crystal & space group & system & theory & remark & result \\
\hline
AlGeTe & R-3m, rhombohedral & - & an optimally tuned hybrid with spin-orbit coupling & - & theoretical VBM–CBM gap 1.3 eV \\
AlRuY & Pnma, orthorhombic & (112) slab & r²SCAN+rVV10 & - & surface energy γ 1.7 J m⁻² \\
Ti6Sn2As & P-62m & - & r2SCAN & - & bulk elastic modulus 126 GPa \\
Mn3Li4Cl10 & C2/m, monoclinic & - & r²SCAN+U+rVV10 & the magnetic order is undecided & largest site-resolved magnetic moment 4.48 μB; saturation magnetisation μ_0M_s 0.17 T; min(E_non-FM) − EFM -1 meV per magnetic atom \\
Ti2Hf3Ge3 & P63/mcm, hexagonal & (0001) slab & PBEsol & - & work function φ 3.5 eV \\
SrNd2Se4 & I-42d & - & r²SCAN+rVV10 & - & average volume per atom 26 A^3/atom \\
Ga6PtRu5 & Immm, orthorhombic & - & r2SCAN & - & magnetic moment 0.0 μB/atom \\
CdMg2Te3 & Cc, monoclinic & - & the study of doping limits (r²SCAN+rVV10, against HSE06's band edges) & - & n-type doping limit below the conduction band minimum 0.20 eV; p-type Fermi-level pinning energy above the valence-band maximum 0.20 eV \\
Ni5GeSe2 & I4/mmm, tetragonal & - & r2SCAN & - & ρ 7.32 g cm⁻³; energy above the convex hull of competing phases -31 meV atom⁻¹; cohesive energy of the solid 4.35 eV per atom; N(EF) 0.44 per eV per atom \\
Al2Mo & Cmcm, orthorhombic & (010) slab & r2SCAN & - & work function φ 4.4 eV \\
Zn6AgLi & Pmm2, orthorhombic & - & r2SCAN & - & ρ 7.33 g cm⁻³; energy above the convex hull of competing phases 17 meV atom⁻¹; cohesive energy of the solid 1.76 eV per atom; N(EF) 0.22 per eV per atom \\
KHgNO3Cl2 & P63/mmc, hexagonal & - & r²SCAN+rVV10 & or more & effective hole mass mh* along the direction of largest mass 50 m_e \\
Zr7N8 & P-1 & interstitial O & r2SCAN & - & binding energy of an extra oxygen atom to the host lattice 0.87 eV; ΔV on adding one O atom 10.0 Å^3; net cell magnetic moment change ΔM for one added O atom 0.00 μB \\
Sn8Ga16MgO40 & Pm, monoclinic & spin-unpolarized & r2SCAN & - & ρ 5.93 g cm⁻³; cohesive energy of the solid 4.78 eV per atom \\
lithium niobate-type zinc metagermanate & - & - & HSE06 & - & theoretical smallest valence-to-conduction band separation at the same k-point 3.68 eV \\
Pt2Ge & I4/mmm, tetragonal & (101) slab, slab: large & BEEF-vdW, on RPBE's structures & - & ΔE_CO* (BEEF-vdW) -1.13 eV \\
Sn2Ca6NF & Fm-3m, cubic & - & HSE06 & - & magnetic moment 0.0 μB/atom \\
r-BS & R-3m & - & HSE06+D3 & - & theoretical smallest valence-to-conduction band separation at the same k-point 4.21 eV; ρ 2.71 g cm⁻³; energy above the convex hull of competing phases -85 meV atom⁻¹ \\
Pd4Au3Al & I4/mmm & (114) surface & RPBE & - & RPBE molecular adsorption energy of O2 -0.55 eV \\
full-Heusler InZrNi2 & - & - & r²SCAN+rVV10 & - & average volume per atom 15 A^3/atom \\
ZnAg2SiSeS3 & Cm, monoclinic & - & r²SCAN+rVV10 & - & average volume per atom 21 A^3/atom \\
zirconium nitride fluoride & R-3m, rhombohedral & (0001) slab & r2SCAN & - & surface energy γ 0.5 J m⁻² \\
GaNiNd & Pnma, orthorhombic & (211) slab, spin-unpolarized & r2SCAN & - & work function φ 3.4 eV \\
Sc2Ti3O9 & C2/m & - & HSE06 & - & theoretical VBM–CBM gap 3.0 eV \\